macedonite (PbTiO3), C_O center, on the 2c site with 2 Ti neighbours at a mean 1.97 Å / HSE06 (remark: a further charge may be stable) / highest stable charge: 4 e / lowest stable charge: -2 e
cassiterite (SnO2), Fe_Sn center, charge 0, spin 2, about D2h symmetry, nucleus: O with 2 Sn at 2.03 to 2.04 Å and 1 Fe at 2.06 Å, 2.06 Å from the atom with the most spin, mean of 2 alike / DD-PBE0 on HSE06 geometries / isotropic ¹⁷O hyperfine coupling a: -20.1 MHz / axial ¹⁷O hyperfine coupling b (A∥ = a + 2b): -3.33 MHz / quadrupole coupling eQVzz/h of ¹⁷O: 6.27 MHz / net spin on the atom (in its Voronoi cell): 0.106 electrons
(100) silicon with a 2×1 dimer reconstruction and every dimer atom singly H-terminated, etch step (*O)(*Si)(*SiH)SiF + HF(g) → (*Si)(*SiH)SiF2···*OH (HF adding across the Si-O back bond; O inserted in one of its back bonds), 1.18 nm² cell / HSE06-D3(BJ)//r2SCAN+rVV10 (remark: its k-points omit Γ, so the gap may be too wide) / calculated gap of the thin slab with its surface states (before the step): 2.28 eV / highest occupied level of the slab (before the step, relative to vacuum): -5.82 eV / lowest unoccupied level of the slab (before the step, relative to vacuum): -3.54 eV / calculated gap of the thin slab with its surface states (at the transition state): 2.26 eV / calculated gap of the thin slab with its surface states (with the products adsorbed): 2.21 eV
adsorbed HCl + adsorbed O → adsorbed OH + adsorbed Cl over Ir(111) / r2SCAN+rVV10//rev-vdW-DF2 (remark: the same calculation in rev-vdW-DF2 missed its lab check) / activation barrier from the separately adsorbed reactants: 0.05 eV
CO-precovered Rh(111) (9.9 CO per nm²) with adsorbed CH3OH, 1.01 nm² cell / r2SCAN+rVV10//rev-vdW-DF2 (remark: the same calculation in rev-vdW-DF2 missed its lab check on clean surfaces; the slab's lower magnetic state isn't used) / adsorption energy (negative if bound): -0.99 eV / change in adsorption energy from the clean surface (positive if weaker): -0.16 eV
the gas-phase reaction V(NtBu)Br3 → V(NtBu)Br2 + Br / a collision-limit estimate on CCSD(T)//PBE0-D3(BJ) (remark: not checked against measurements) / log10 of an upper bound on the high-pressure rate constant in s⁻¹ (200 °C): -13.1 / log10 of an upper bound on the high-pressure rate constant in s⁻¹ (300 °C): -7.6 / log10 of an upper bound on the high-pressure rate constant in s⁻¹ (400 °C): -3.8
clean (0001) surface of ruthenium, surface Ru atom (bonded to H and 9 Ru; level with the adsorbate-free surface's top heavy atom) beside reacted SiMe3(OEt) (split into C4H11OSi (on Ru) and CH3 (on Ru)), coverage 0.99 per nm² / r2SCAN+rVV10 (remark: other products may be lower) / bond length Ru-H: 2.05 Å / shortest bond length Ru-Ru: 2.57 Å / longest bond length Ru-Ru: 2.73 Å
gaseous FeCl2(CO)2, name: dicarbonyldichloroiron / ωB97M-V//ωB97X-D3(BJ) (remark: not checked against measurements) / vertical ionization energy: 9.39 eV / vertical electron affinity: 1.69 eV / adiabatic electron affinity: 2.36 eV / anion vertical detachment energy: 3.05 eV
Se + Kr system (two neutral atoms in free space), lowest electronic state found, classical scattering by the repulsive part of the potential, by centre-of-mass energy / scalar-relativistic CCSD(T) (remark: not checked against measurements) / momentum-transfer cross section (at 100 eV): 4.54 Å² / momentum-transfer cross section (at 300 eV): 2.74 Å² / momentum-transfer cross section (at 1000 eV): 1.45 Å²
fourth transition state in the aqueous cleavage of the Ti-N bond of Ti(OH)3-NHTi(OH)3 (a cluster model of the oxidised surface of a nitride of Ti) by H2O2 (keeping its O-O bond), 3 further explicit waters, etchant at 1 mol/L, a path on which the metal first binds the new group; at this point: Ti-N breaks / B3LYP-D4/C-PCM / Ti-N distance (bond to the leaving group): 3.016 Å / magnitude of the imaginary frequency: 67 cm-1
the gas-phase dissociation GaMeF⁺ → GaF + CH3⁺ / ωB97M-V//ωB97X-D3(BJ) (remark: not checked against measurements) / dissociation energy at 0 K: 3.15 eV
dissociative attachment of a free electron to AlH(AsH3) (gas phase, products Al(AsH3)⁻ and H) / CCSD(T)//ωB97X-D3(BJ) (remark: not checked against measurements; the neutral has a lower form) / thermochemical threshold energy at 0 K: 2.49 eV
hydroxylated α-Al2O3 (0001) facet with bridge-bonded OH at a surface concentration of 15.3/nm², Mo atom (in Cl4Mo; bonded to 4 Cl, and to O of the surface) of the adsorbed product of the step O-H* + MoCl5 → O-MoCl4* + HCl, coverage 0.73 per nm² / PBEsol ΔSCF on r2SCAN+rVV10 geometries (remark: its lab check passed, but had no case like this; its calibration, in a metal, may not carry over; the product may have lower forms; less sure, as electrons probably drifted into a level that the hole pulls down; about the mean of a spin-split line; functionals disagree widely; less sure for a transition metal in a compound) / core-level Mo 3d5/2 binding energy (from the vacuum level of the adsorbate-free surface, calibrated to one measured line): 235.47 eV
monoclinic HfO2 [P2_1/c], Ru_Hf center, charge -3, spin 1/2, about C1 symmetry, nucleus: Hf with 7 O at 2.07 to 2.33 Å and 1 Ru at 2.67 Å, 2.67 Å from the atom with the most spin / HSE06 (remark: this charge is never the stable one) / net spin on the atom (in its Voronoi cell): -0.017 electrons / net d spin on the atom (in its PAW sphere): -0.016 electrons
tetragonal Hf2Cd [I4/mmm], r2SCAN structure / LAK / ballistic conductance per area (across the (001) plane): 0.322 ×10¹⁵ S/m² / ballistic conductance per area (across the (100) plane): 0.364 ×10¹⁵ S/m² / ballistic conductance per area (across the (110) plane): 0.407 ×10¹⁵ S/m² / ballistic conductance per area (across the (101) plane): 0.366 ×10¹⁵ S/m² / ballistic conductance per area (across the (111) plane): 0.407 ×10¹⁵ S/m²
amorphous InGaZnO4 of low density (5.53 g/cm³), Zn atom (bonded to 4 O; to 5 O without the defect; 3.72 Å from the defect) at interstitial H (charge -1; as a hydroxyl; nearest metals Ga at 2.4 Å, Zn at 2.5 Å, In at 3.1 Å, Ga at 3.4 Å and Zn at 3.6 Å) / r2SCAN (remark: not checked against measurements; a learned potential made the glass; metals trap two of the electrons, and in HSE06 such forms are almost never as stable as charge +1; includes a lasting rearrangement of the glass; without the cell's charged background, about 0.2 eV higher per unit of positive charge; with the core hole its sign may differ) / initial-state Zn 1s binding-energy shift (relative to its element's mean in the defect-free film): 0.21 eV / initial-state Zn 1s binding-energy shift (relative to the same atom without the defect): 0.38 eV